Simulation summary

Sr2ZnBiP (Cmc21) | r2SCAN+rVV10 | elastic constant (C11) 89.4 GPa | elastic constant (C12) 29.5 GPa | elastic constant (C13) 29.3 GPa | elastic constant (C22) 65.4 GPa | elastic constant (C23) 19.8 GPa | elastic constant (C33) 73.2 GPa
uranyl selenite (#11) | r2SCAN+rVV10 | elastic constant (C46) 6.5 GPa